First-principles data

1. Li₄Fe₅P₆O₂₄ [P-1]: r2SCAN+U (remark: the magnetic order is undecided) E(lowest non-FM order) − E(FM) -12.7 meV per magnetic atom